Simulation summary

With ωB97X-D3(BJ), we obtain for gaseous PtBr2(CO)2⁻ (doublet, anion of: dibromodicarbonylplatinum) a distance between the central Pt atom and a coordinating Br atom of 2.578 Å, a distance between the central Pt atom and a coordinating C atom of 1.928 Å, a Br-Pt-Br bond angle of 145 deg, a Br–Pt–C interatomic angle of 93 deg and a C-Pt-C bond angle of 157 deg.
With ωB97X-D3(BJ), we obtain for gaseous PtBr(CO) (name: bromo(carbonyl)platinum) a R_Pt–Br of 2.380 Å, a R_Pt–C of 1.879 Å and a Br–Pt–C interatomic angle of 180 deg.
Calculations on gaseous PtBr3⁺ (singlet, cation of: platinum tribromide) with ωB97X-D3(BJ) yield a distance between the central Pt atom and a coordinating Br atom of 2.274 Å and a Br-Pt-Br bond angle of 107 deg.